Calculated properties

Within r²SCAN+rVV10//rev-vdW-DF2, the dissociation of adsorbed NH$_{3}$ into adsorbed NH$_{2}$ and H on Ru(10$\bar{1}$5) at an EtCp precoverage of 1.8 nm⁻² (1.69 nm² surface supercell) (remark: not checked against measurements) is found to have a reaction energy with each species adsorbed separately of -0.96 eV.